Computed values

According to RPBE on r²SCAN+rVV10 geometries, one Ta atom on free-standing monolayer h-BN with a single B vacancy, at 6% biaxial tension (remark: the same calculation in r2SCAN+rVV10 missed its lab check) has an energy at the most stable site relative to an adatom on the pristine sheet of -10.87 eV and an energy of the penetration transition state referenced to the adatom on the pristine sheet of -10.78 eV.